DFT results

At the r2SCAN level, γ-SeO2 shows a r2SCAN-calculated gap in the absence of spin-orbit effects of 4.09 eV.
At the r2SCAN level, ZnAu4Sc2La (space group R-3m, no. 166) shows a 5d orbital population per Au atom (occupied states) of 9.6, a barycentre of the filled part of the Au 5d band referenced to the Fermi energy of -5.12 eV, a 3d orbital population per Zn atom (occupied states) of 10 and a barycentre of the filled part of the Zn 3d band referenced to the Fermi energy of -7.54 eV.
At the r2SCAN level, PdIrMg2 (space group Fm-3m, no. 225) shows a volume of 15.1 A^3/atom.
According to r2SCAN+rVV10, C4H6N3NaO6 (space group P21/c, no. 14) has a mean net atomic charge of Na from Bader analysis of 0.90 e, a mean net atomic charge of C from Bader analysis of 1.13 e, a mean net atomic charge of O from Bader analysis of -1.26 e, a mean net atomic charge of N from Bader analysis of -0.53 e and a mean net atomic charge of H from Bader analysis of 0.62 e.
According to r2SCAN, RbNa4Cu3F12 (space group Im-3) has a total magnetic moment per atom of 0.10 μB per atom.
At the r2SCAN level, IrCu2S4 (space group Imma, no. 74) shows a mean ε2 over 800–2500 nm (interband only, no Drude term) of 21.
At the r2SCAN level, LuFe2Si2 (space group I4/mmm) shows a volume of 15.0 A^3/atom.
At the r2SCAN level, VRuSrO6 (space group P3, no. 143) shows a ΔE_hull of 63 meV/atom, an atomization energy per atom of 5.50 eV per atom and a volumetric mass density of 4.64 g/cm^3.